First-principles data

With a learned potential, which relaxed it where DFT didn't, we obtain for Ti5Ta2C2N6 in P-1 a relaxed volume (MLIP only) of 10.29 A^3/atom, a ML-potential formation energy at its own relaxed geometry of -1.371 eV/atom and a ML-predicted energy above hull at the ML-relaxed geometry of 95 meV per atom. With HSE06+D3, we obtain for AlTlSe2 in I4/mcm a computed min. direct gap of 0.87 eV and a D_calc of 6.55 g/cm³.